Calculated properties

With DFT-PBEsol, we obtain for Ca2AgAuAs2 [#38] an E_f of -0.82 eV per atom.